Relaxed structures from a DFT study of interstitial H near the interface of HfO2 on In-terminated InP(001)

They can include metastable forms and reference structures, such as a clean host or a free molecule. Learned potentials proposed many of the starting structures, and made any amorphous part.

A periodic cell (H3Hf40In48O91P40, net moment 1 μB), relaxed in HSE06:
222
Lattice="11.8136 0 0 0 11.8136 0 -0.8021 0.7051 27.9106" pbc="T T T"
In 11.626 8.741 0.147
O 1.371 1.692 0.204
In 9.127 5.568 0.168
H 9.565 10.468 0.229
In 5.3 9.351 0.281
In 8.803 0.192 0.605
In 11.589 3.159 0.78
H -0.02 11.463 0.939
In 2.763 0.204 1.15
P 7.161 4.491 1.512
P 10.037 7.467 1.64
P 4.041 7.573 1.591
P 1.36 4.874 1.694
P 0.859 10.564 1.788
P 6.966 10.594 1.782
P 4.354 1.943 1.89
P 10.042 1.733 2.146
In 5.653 6.083 2.974
In 8.49 9.021 3.093
In 2.664 3.361 3.248
In 11.563 6.091 3.225
In 2.643 8.948 3.268
In 5.625 0.228 3.357
In 8.441 3.228 3.354
In 11.481 0.221 3.562
P 7.053 7.531 4.598
P 4.222 4.743 4.685
P 10.019 4.679 4.733
P 9.946 10.425 4.736
P 4.082 10.53 4.728
P 7.072 1.688 4.835
P 1.277 1.751 4.758
P 1.144 7.563 4.774
In 5.604 9.02 6.134
In 2.655 0.204 6.243
In 5.574 3.206 6.214
In 11.499 3.167 6.19
In 2.687 6.124 6.197
In 8.52 6.13 6.183
In 11.481 9.04 6.23
In 8.557 11.966 6.231
P 1.17 4.651 7.641
P 10.058 1.634 7.67
P 4.115 1.715 7.679
P 7.065 4.648 7.696
P 4.131 7.6 7.685
P 10.004 7.567 7.677
P 1.142 10.543 7.684
P 7.081 10.467 7.657
In 8.557 3.121 9.11
In 2.61 3.184 9.132
In 11.501 6.104 9.132
In 5.609 11.998 9.058
In 5.575 6.108 9.184
In 8.56 9.023 9.176
In 2.611 9.053 9.152
In 11.497 11.982 9.212
P 4.128 10.566 10.539
P 7.083 1.611 10.56
P 1.155 1.722 10.622
P 10.035 4.598 10.568
P 4.021 4.675 10.649
P 7.093 7.547 10.647
P 1.122 7.585 10.639
P 10.077 10.422 10.687
In 5.531 3.093 11.934
In 5.586 9.089 12.002
In 8.54 11.907 12.039
In 2.672 12.049 12
In -0.26 3.254 12.11
In 8.574 6.012 12.092
In 2.512 6.134 12.202
In -0.336 8.913 12.294
P 9.998 1.681 13.402
P 6.985 4.516 13.412
P 4.102 7.713 13.51
P 1.307 10.547 13.486
P 4.157 1.655 13.553
P 7.041 10.485 13.551
P 9.983 7.329 13.722
P 0.958 4.772 13.751
In 2.834 3.433 14.723
In 11.346 11.862 14.678
In 8.306 2.89 14.812
In 5.61 6.129 14.76
In 8.401 8.882 14.98
In 2.976 9.398 15.048
In 5.766 12.11 15.024
O 10.178 10.181 15.15
O 3.988 5.07 15.574
In 11.005 6.003 15.764
O 7.198 1.501 15.897
O 9.474 4.302 15.851
O 7.065 7.168 15.859
O 4.473 10.644 15.984
H 2.164 8.924 16.483
O -0.4 7.933 16.708
O -0.214 11.823 16.732
O 2.517 3.068 16.771
Hf 10.711 9.858 17.03
O 0.95 5.643 17.11
O 8.608 9.041 17.128
Hf 3.114 5.1 17.405
O 5.055 1.149 17.601
O 6.993 3.613 17.693
Hf 8.924 4.075 17.755
O 2.993 7.099 17.835
Hf 7.181 7.405 17.844
O 6.809 11.237 17.772
O 9.094 2.034 17.885
O -0.067 2.814 17.933
O 10.258 5.739 17.875
Hf 4.83 10.855 17.927
Hf 7.089 1.515 18.133
Hf 3.391 2.016 18.228
Hf 0.974 7.547 18.201
O 5.807 8.809 18.236
O 4.39 3.858 18.327
O 0.602 9.543 18.303
O 9.749 11.114 18.303
Hf 10.909 1.073 18.364
O 5.477 6.32 18.375
O 2.93 11.783 18.401
Hf 0.065 4.543 18.774
O 7.849 5.6 18.894
Hf 8.096 10.18 19.018
O 2.038 4.816 19.178
Hf 5.984 4.556 19.424
Hf 4.243 7.668 19.403
O 8.495 7.973 19.372
O 3.981 9.778 19.518
O 9.921 4.153 19.575
O 0.437 11.885 19.593
Hf 1.863 10.439 19.655
O 6.288 2.577 19.832
O -0.217 6.838 19.834
O 2.134 8.183 19.921
O 7.707 12.267 19.88
Hf 9.511 6.317 19.976
O 3.083 2.46 20.146
O 10.391 1.483 20.488
O 4.139 5.601 20.499
O 6.791 9.811 20.618
O 9.482 10.128 20.597
O 4.998 12.105 20.684
O 0.303 4.05 20.759
Hf 2.306 4.281 21.14
Hf 10.947 11.463 21.235
O 0.541 9.886 21.32
Hf 6.752 1.394 21.394
Hf 10.233 3.282 21.445
O 4.844 7.99 21.356
Hf 4.965 10.21 21.424
O 6.492 4.995 21.461
O 2.825 11.085 21.48
O 9.297 5.216 21.699
Hf 1.001 7.789 21.696
Hf 3.376 1.252 21.764
O 8.234 2.74 22.031
Hf 8.201 9.894 22.12
O 1.967 2.667 22.302
O 1.831 5.967 22.334
Hf 5.009 6.12 22.309
O 5.002 2.096 22.53
O 8.203 7.978 22.509
O 6.714 11.395 22.606
O 0.422 12.249 22.601
O 9.665 11.21 22.818
O -0.455 7.695 22.916
O 2.3 8.751 22.952
O 3.926 4.523 23.083
Hf 7.866 4.608 23.143
O -0.624 3.353 23.213
Hf 1.618 10.673 23.247
O 4.629 10.165 23.413
O 2.711 0.737 23.747
O 6.521 6.054 23.837
Hf 0.738 2.049 23.901
O 4.034 6.793 24.103
O 6.566 3.26 24.331
O 9.087 5.934 24.304
O 8.043 9.84 24.265
O -0.064 9.992 24.272
Hf 4.623 2.993 24.406
Hf 2.221 5.659 24.374
Hf 8.049 7.739 24.485
O 8.967 3.44 24.577
Hf 6.243 10.874 24.614
O 2.17 3.58 24.656
O 10.845 0.883 24.761
O 0.175 5.874 24.789
O 5.999 8.463 24.786
Hf 3.732 8.79 24.773
Hf 9.891 10.8 24.792
O 5.199 0.889 24.928
Hf -0.116 8.013 24.881
O 2.455 10.356 25.106
Hf 10.42 4.66 25.196
O 1.954 7.591 25.232
O 7.939 12.029 25.26
O 9.802 8.549 25.393
Hf 7.835 2.141 25.602
Hf 5.495 6.53 25.688
O -0.084 3.196 25.827
Hf 3.384 12.076 25.77
O 1.431 1.21 25.919
O 4.984 4.601 25.97
O 4.825 10.425 26.114
O 3.714 2.383 26.391
O 7.344 6.849 26.386
Hf 1.851 3.277 26.635
O 4.152 7.726 26.609
Hf -0.602 1.18 26.668
O 2.225 5.233 26.658
O 10.672 11.025 26.712
O 9.409 1.998 26.949
O 0.228 8.16 27.046
O 9.818 5.038 27.155
O 6.756 2.254 27.301
In 2.05 7.174 27.462
In 5.141 3.459 27.806
O 3.13 11.619 27.761

A periodic cell (H3Hf40In48O91P40, charge -1), relaxed in HSE06:
222
Lattice="11.8136 0 0 0 11.8136 0 -0.8021 0.7051 27.9106" pbc="T T T"
O 1.286 1.775 0.197
In 9.128 5.602 0.177
In 5.321 9.292 0.232
In 11.699 8.95 0.313
In 8.914 0.231 0.674
In 11.594 3.21 0.788
H 9.934 10.578 0.898
In 2.543 11.803 0.989
P 7.148 4.496 1.51
P 10.069 7.477 1.643
P 4.044 7.577 1.622
P 4.189 1.809 1.742
P 1.369 4.909 1.719
P 7.015 10.564 1.683
P 10.082 1.816 2.213
P 1.03 10.272 2.232
In 5.652 6.07 2.98
In 8.512 9.014 3.058
In 5.584 0.205 3.202
In 2.681 3.303 3.191
In 11.56 6.108 3.24
In 8.417 3.255 3.379
In 2.721 8.869 3.417
In 11.486 0.168 3.52
P 7.063 7.531 4.591
P 1.268 1.733 4.734
P 4.214 4.698 4.666
P 9.918 10.421 4.74
P 4.152 10.525 4.742
P 7.021 1.646 4.767
P 10.018 4.685 4.755
P 1.159 7.495 4.851
In 5.634 9.002 6.147
In 2.666 0.198 6.206
In 11.498 3.139 6.17
In 5.574 3.172 6.187
In 2.695 6.044 6.227
In 8.518 6.137 6.186
In 11.478 9.04 6.213
In 8.517 11.958 6.198
P 10.036 1.616 7.65
P 4.115 1.699 7.677
P 1.157 4.603 7.665
P 7.059 4.628 7.68
P 4.136 7.573 7.682
P 10.007 7.569 7.684
P 1.152 10.538 7.667
P 7.084 10.461 7.676
In 8.554 3.11 9.098
In 2.613 3.153 9.141
In 11.498 6.092 9.127
In 2.612 9.037 9.134
In 5.602 11.987 9.061
In 5.579 6.088 9.178
In 8.565 9.017 9.183
In 11.491 11.971 9.185
P 4.12 10.55 10.54
P 7.079 1.604 10.562
P 1.143 1.701 10.623
P 10.028 4.587 10.568
P 7.092 7.534 10.648
P 1.122 7.575 10.635
P 4.02 4.661 10.65
P 10.081 10.421 10.69
In 5.529 3.084 11.939
In 5.583 9.078 12.001
In 8.539 11.903 12.039
In 2.666 12.035 12.001
In -0.261 3.246 12.106
In 8.571 6.003 12.094
In 2.511 6.125 12.197
In -0.335 8.906 12.29
P 9.995 1.679 13.405
P 6.978 4.512 13.417
P 4.097 7.707 13.513
P 1.303 10.538 13.49
P 7.037 10.479 13.549
P 4.148 1.649 13.557
P 0.955 4.767 13.747
P 9.981 7.324 13.722
In 2.831 3.436 14.731
In 11.345 11.86 14.68
In 8.303 2.889 14.816
In 5.604 6.125 14.768
In 8.399 8.88 14.98
In 5.761 12.103 15.027
In 2.972 9.393 15.053
O 10.177 10.178 15.148
O 3.978 5.074 15.582
In 10.994 6.009 15.777
O 7.188 1.502 15.893
O 9.466 4.304 15.852
O 7.06 7.167 15.859
O 4.462 10.649 15.986
H 2.156 8.932 16.488
O -0.408 7.937 16.715
O -0.216 11.827 16.733
O 2.504 3.078 16.777
Hf 10.706 9.864 17.033
O 0.936 5.644 17.114
O 8.599 9.044 17.123
Hf 3.099 5.11 17.416
O 5.04 1.16 17.602
O 6.978 3.624 17.683
Hf 8.907 4.086 17.757
O 2.974 7.111 17.839
Hf 7.167 7.412 17.847
O 6.794 11.246 17.761
O 9.083 2.047 17.881
O -0.068 2.816 17.945
O 10.244 5.744 17.872
Hf 4.815 10.865 17.933
Hf 7.075 1.526 18.131
Hf 3.374 2.022 18.235
Hf 0.955 7.546 18.223
O 5.797 8.817 18.234
O 4.372 3.868 18.338
O 0.589 9.542 18.309
O 9.729 11.127 18.282
Hf 10.895 1.079 18.37
O 5.46 6.327 18.369
O 2.914 11.79 18.403
Hf 0.051 4.548 18.785
O 7.831 5.607 18.901
Hf 8.082 10.191 19.009
O 2.022 4.85 19.193
Hf 5.966 4.57 19.435
Hf 4.226 7.671 19.411
O 8.479 7.981 19.368
O 3.962 9.78 19.511
O 9.907 4.162 19.575
O 0.419 11.884 19.589
Hf 1.849 10.441 19.666
O 6.283 2.592 19.827
O -0.246 6.84 19.845
O 2.116 8.185 19.936
O 7.693 12.277 19.866
Hf 9.489 6.323 19.992
O 3.058 2.476 20.144
O 10.378 1.492 20.485
O 4.131 5.626 20.498
O 6.78 9.818 20.604
O 9.475 10.141 20.579
O 4.984 12.115 20.662
O 0.292 4.056 20.766
Hf 2.298 4.307 21.16
Hf 10.935 11.477 21.249
O 0.528 9.899 21.331
Hf 6.738 1.404 21.392
Hf 10.218 3.294 21.45
O 4.83 8.006 21.358
Hf 4.954 10.22 21.418
O 6.476 5.003 21.464
O 2.819 11.087 21.476
O 9.277 5.214 21.7
Hf 0.989 7.806 21.733
Hf 3.37 1.262 21.761
O 8.223 2.738 22.039
Hf 8.194 9.899 22.103
O 1.972 2.689 22.31
Hf 5 6.134 22.327
O 1.812 5.98 22.356
O 5.001 2.103 22.518
O 8.204 7.977 22.48
O 6.7 11.405 22.578
O 0.426 12.272 22.588
O 9.643 11.221 22.81
O -0.452 7.729 22.96
O 2.285 8.765 22.98
O 3.932 4.532 23.056
O -0.653 3.378 23.216
Hf 7.844 4.59 23.167
Hf 1.61 10.697 23.261
O 4.623 10.166 23.399
O 2.726 0.739 23.719
O 6.502 6.046 23.84
Hf 0.736 2.08 23.901
O 4.009 6.803 24.128
O 8.013 9.841 24.235
O 6.556 3.265 24.343
O 9.059 5.918 24.288
O -0.069 10.027 24.313
Hf 4.61 3.027 24.404
Hf 2.186 5.702 24.422
Hf 8.031 7.735 24.46
O 8.949 3.427 24.624
Hf 6.235 10.893 24.591
O 2.152 3.647 24.658
O 10.88 0.85 24.751
O 0.148 5.924 24.833
O 5.99 8.44 24.758
Hf 3.728 8.812 24.792
Hf 9.853 10.797 24.807
O 5.209 0.906 24.919
Hf -0.13 8.067 24.943
O 2.457 10.388 25.109
Hf 10.406 4.669 25.201
O 1.947 7.63 25.302
O 9.766 8.547 25.344
O 7.917 12.026 25.26
Hf 7.809 2.131 25.648
Hf 5.485 6.551 25.711
O 1.466 1.31 25.829
O -0.106 3.204 25.802
Hf 3.405 12.105 25.768
O 4.969 4.62 25.973
O 4.84 10.413 26.064
O 3.714 2.409 26.346
O 7.343 6.86 26.385
Hf 1.83 3.285 26.646
O 4.176 7.779 26.643
Hf -0.567 1.151 26.654
O 2.194 5.261 26.678
O 10.405 11.053 26.754
O 9.372 1.912 27.002
O 0.191 8.292 27.101
O 9.803 5.048 27.153
O 6.744 2.269 27.34
In 1.963 7.195 27.524
H 0.659 11.794 27.555
O 3.25 11.623 27.74
In 5.105 3.448 27.82

A periodic cell (H3Hf40In48O91P40, charge -1), relaxed in HSE06:
222
Lattice="11.8136 0 0 0 11.8136 0 -0.8021 0.7051 27.9106" pbc="T T T"
In 0.198 8.718 0.139
O 1.341 1.616 0.213
In 9.225 5.686 0.161
H 2.036 8.563 0.151
In 5.2 9.153 0.193
In 8.612 0.099 0.65
In 11.446 3.017 0.705
In 2.745 0.126 1.162
P 7.22 4.545 1.502
P 3.969 7.438 1.619
P 10.169 7.581 1.599
P 1.24 4.745 1.671
P 6.861 10.432 1.788
P 4.336 1.913 1.862
P 1 10.459 2.05
P 9.951 1.618 2.151
In 5.66 6.068 2.986
In 8.527 8.984 3.09
In 2.654 3.327 3.227
In 11.536 6.088 3.202
In 5.597 0.177 3.331
In 8.429 3.207 3.34
In 2.626 8.917 3.261
In 11.501 0.189 3.535
P 7.073 7.508 4.61
P 4.212 4.709 4.681
P 10.01 4.657 4.725
P 9.938 10.421 4.745
P 4.071 10.485 4.735
P 7.043 1.657 4.813
P 1.252 1.755 4.765
P 1.141 7.521 4.777
In 5.615 9.002 6.127
In 2.634 0.181 6.217
In 5.553 3.17 6.204
In 11.495 3.167 6.192
In 2.688 6.097 6.193
In 8.517 6.099 6.186
In 11.47 9.014 6.209
In 8.544 11.957 6.218
P 10.047 1.626 7.668
P 4.096 1.685 7.679
P 1.166 4.644 7.655
P 7.05 4.617 7.693
P 10.001 7.546 7.682
P 4.133 7.582 7.684
P 1.13 10.52 7.678
P 7.076 10.459 7.662
In 8.551 3.109 9.112
In 2.607 3.168 9.13
In 11.502 6.099 9.141
In 2.611 9.04 9.142
In 5.601 11.985 9.059
In 5.573 6.092 9.179
In 8.557 9.012 9.169
In 11.49 11.969 9.199
P 4.122 10.554 10.544
P 7.074 1.601 10.566
P 1.148 1.709 10.621
P 10.031 4.59 10.573
P 7.09 7.538 10.647
P 1.126 7.58 10.648
P 4.018 4.663 10.652
P 10.072 10.415 10.687
In 5.53 3.089 11.942
In 5.586 9.082 12.005
In 8.538 11.902 12.041
In 2.671 12.045 12.002
In -0.258 3.249 12.11
In 8.575 6.012 12.094
In 2.515 6.127 12.206
In -0.334 8.915 12.295
P 9.995 1.681 13.404
P 6.984 4.519 13.416
P 4.105 7.71 13.52
P 1.307 10.549 13.494
P 4.154 1.652 13.562
P 7.04 10.482 13.557
P 9.985 7.332 13.725
P 0.959 4.766 13.755
In 2.838 3.436 14.738
In 11.349 11.871 14.683
In 8.311 2.9 14.819
In 5.62 6.132 14.775
In 8.409 8.888 14.986
In 5.771 12.113 15.033
In 2.982 9.402 15.054
O 10.183 10.191 15.154
O 3.993 5.074 15.58
In 11.004 6.016 15.775
O 7.196 1.516 15.898
O 9.475 4.308 15.855
O 7.075 7.173 15.87
O 4.472 10.653 15.993
H 2.164 8.926 16.486
O -0.393 7.952 16.707
O -0.209 11.841 16.737
O 2.52 3.082 16.785
Hf 10.716 9.876 17.038
O 0.959 5.66 17.11
O 8.613 9.054 17.129
Hf 3.12 5.115 17.415
O 5.055 1.17 17.607
O 6.997 3.642 17.694
Hf 8.926 4.097 17.765
O 3.008 7.115 17.839
O 6.81 11.261 17.764
O 9.095 2.056 17.892
O -0.066 2.834 17.948
O 10.257 5.755 17.863
Hf 7.197 7.423 17.857
Hf 4.832 10.877 17.936
Hf 7.086 1.544 18.138
Hf 3.395 2.035 18.248
Hf 0.987 7.566 18.197
O 5.825 8.83 18.246
O 4.394 3.88 18.34
O 0.606 9.56 18.307
O 9.744 11.137 18.293
Hf 10.908 1.093 18.375
O 5.49 6.343 18.382
O 2.932 11.802 18.406
Hf 0.071 4.57 18.784
O 7.856 5.622 18.92
Hf 8.091 10.208 19.02
O 2.047 4.842 19.188
Hf 4.255 7.686 19.415
O 8.513 7.998 19.377
Hf 5.98 4.591 19.453
O 3.985 9.795 19.518
O 9.93 4.183 19.582
O 0.438 11.899 19.595
Hf 1.867 10.456 19.668
O 6.284 2.61 19.832
O -0.204 6.836 19.811
O 2.142 8.199 19.919
O 7.697 12.298 19.873
Hf 9.521 6.339 19.999
O 3.082 2.477 20.161
O 10.394 1.496 20.495
O 4.166 5.618 20.509
O 6.785 9.839 20.613
O 9.472 10.176 20.593
O 4.99 12.137 20.683
O 0.312 4.076 20.766
Hf 2.312 4.31 21.155
O 0.551 9.9 21.321
Hf 10.962 11.477 21.25
Hf 6.747 1.434 21.401
O 4.831 8.016 21.37
Hf 4.962 10.24 21.43
Hf 10.236 3.297 21.455
O 6.496 5.025 21.485
O 2.833 11.097 21.491
O 9.306 5.236 21.713
Hf 1.032 7.791 21.699
Hf 3.386 1.276 21.79
O 8.234 2.766 22.031
Hf 8.192 9.931 22.12
O 1.987 2.701 22.319
O 1.887 5.993 22.339
Hf 5.009 6.145 22.349
O 5.015 2.131 22.542
O 8.183 8.011 22.482
O 6.708 11.441 22.583
O 0.438 12.264 22.605
O -0.483 7.674 22.835
O 9.694 11.187 22.84
O 2.281 8.751 22.992
O 3.956 4.549 23.114
O -0.602 3.332 23.193
Hf 7.875 4.633 23.166
Hf 1.618 10.685 23.273
O 4.632 10.193 23.415
O 2.711 0.751 23.753
Hf 0.769 2.069 23.913
O 6.524 6.066 23.858
O 4.025 6.818 24.162
O 9.102 5.972 24.319
O 7.983 9.892 24.25
O -0.04 9.988 24.305
O 6.606 3.286 24.386
Hf 2.244 5.665 24.441
Hf 4.652 3.033 24.451
Hf 8.02 7.777 24.455
O 9.015 3.467 24.555
Hf 6.233 10.957 24.601
O 2.225 3.578 24.692
O 0.21 5.84 24.675
O 5.989 8.449 24.746
O 10.876 0.879 24.762
Hf -0.158 7.968 24.819
Hf 3.734 8.817 24.809
Hf 9.88 10.776 24.812
O 5.189 0.937 24.92
O 2.468 10.389 25.122
Hf 10.439 4.691 25.209
O 9.768 8.638 25.225
O 7.965 12.106 25.215
O 1.928 7.629 25.332
Hf 7.915 2.191 25.654
Hf 5.511 6.594 25.742
O -0.048 3.221 25.82
Hf 3.4 12.101 25.798
O 1.452 1.22 25.932
O 4.98 4.645 25.993
O 4.85 10.466 26.087
O 3.734 2.401 26.426
O 7.372 6.914 26.395
Hf -0.577 1.15 26.65
Hf 1.854 3.267 26.677
O 2.19 5.238 26.665
O 4.249 7.869 26.656
O 10.683 11.022 26.77
O -0.252 7.646 26.892
O 9.507 2.091 26.973
O 9.763 5.01 27.137
O 6.764 2.268 27.317
In 1.691 7.113 27.555
In 5.164 3.507 27.834
H 8.575 11.264 27.81
O 3.156 11.581 27.764
